crystal, space group, case, method, mean density of states in a window of roughly ±0.2 eV centred on EF [states/eV per atom]
titanium iridium silicide (Ti2IrSi5), C222, cell parameters taken from Ti2IrAl5, TM, 0.540